PET-OMat-S (machine-learned potential) predicts that LaCoNiP2 (space group I-4m2) has a formation energy of -0.98 eV per atom.
HSE gives Ru3PtGa4 (space group R-3m) (remark: doubtful: it includes the strain energy of another functional's geometry) a formation energy of -0.62 eV per atom.
PET-OMat-S (machine-learned potential) predicts that KMgSbBr2Cl4 (space group C2) has a formation energy of -1.54 eV per atom.
SevenNet-0 (machine-learned potential) gives Ni3RhAg2Cu6 (space group I4mm) a formation energy of 0.06 eV per atom.
PET-OMat-S (machine-learned potential) predicts that VW3C4 (space group Fmm2) has a formation energy of -0.21 eV per atom.
r²SCAN gives Ni3InBi (space group P-6m2) a formation energy of 0.09 eV per atom.
TM predicts that ordered Ti4Mo0.5W0.5Rh3 (space group I4/mmm) (remark: doubtful: it includes the strain energy of another functional's geometry) has a formation energy of -0.60 eV per atom.
r²SCAN gives Na2SrO2 (space group P-3m1) a formation energy of -1.99 eV per atom.
PET-OMat-S+D3(BJ) (machine-learned potential) gives GeSbSe3 (space group R-3) a formation energy of -0.25 eV per atom.
SevenNet-0 (machine-learned potential) gives Y2Cu2Te (space group P-6m2) a formation energy of -0.75 eV per atom.
DFT-LDA predicts that YNi2Al2 (space group I4/mmm) (remark: doubtful: it includes the strain energy of another functional's geometry) has a formation energy of -0.59 eV per atom.
GGA-PBEsol predicts that V5Re6Si (space group Cmmm) has a formation energy of -0.36 eV per atom.
GGA-PBEsol gives ordered Ca4Mg1.5Zn1.5 (space group Amm2) a formation energy of -0.09 eV per atom.
HSE predicts that NiCu4Al5 (space group P4/mmm) (remark: doubtful: it includes the strain energy of another functional's geometry) has a formation energy of -0.29 eV per atom.
HSE predicts that VMoGe4 (space group Cmme) has a formation energy of -0.15 eV per atom.
GGA-PBEsol predicts that Hf2Cu2GeSiBiSb (space group I212121) has a formation energy of -0.25 eV per atom.
r²SCAN predicts that Ba2Pt (space group R-3m) has a formation energy of -0.72 eV per atom.
r2SCAN+rVV10 predicts that In2Ga3Sb5 (space group I-4m2) (remark: doubtful: it includes the strain energy of another functional's geometry) has a formation energy of -0.18 eV per atom.
r²SCAN predicts that V2MoSe6 (space group C2/m) (remark: doubtful: it includes the strain energy of another functional's geometry) has a formation energy of -0.72 eV per atom.
HSE gives MgFe4Rh5 (space group P4/mmm) (remark: doubtful: it includes the strain energy of another functional's geometry) a formation energy of -0.60 eV per atom.
GGA-PBEsol gives Pd2Au3Sn2 (space group C2/m) a formation energy of -0.28 eV per atom.
GGA-PBEsol predicts that EuAgSeF (space group P4/nmm) has a formation energy of -2.00 eV per atom.
rMS-RPBEl predicts that RuCu5 (space group C2/m) (remark: doubtful: it includes the strain energy of another functional's geometry) has a formation energy of 0.14 eV per atom.
GGA-PBEsol predicts that NiCu8 (space group I4/mmm) has a formation energy of 0.00 eV per atom.
GGA-PBEsol gives PtAu3 (space group P-6m2) a formation energy of 0.03 eV per atom.
HSE gives ordered AlP0.8As0.2 (space group Cm) a formation energy of -0.71 eV per atom.
GGA-PBEsol gives ZrCo5NiSi6 (space group Cmm2) a formation energy of -0.69 eV per atom.
PET-OMat-S (machine-learned potential) predicts that Rh2Pt (space group Pnma) has a formation energy of -0.03 eV per atom.
PET-MAD-S 1.6 (machine-learned potential) predicts that PdPbF6 (space group R-3m) has a formation energy of -1.94 eV per atom.
rev-vdW-DF2 predicts that Zr2Ti2Se5S3 (space group Cm) has a formation energy of -1.37 eV per atom.
r²SCAN gives ScZr2N3 (space group P-3m1) a formation energy of -2.05 eV per atom.
MS-PBEl predicts that Ti3Ir2CoIn2Al (space group Amm2) (remark: doubtful: it includes the strain energy of another functional's geometry) has a formation energy of -0.59 eV per atom.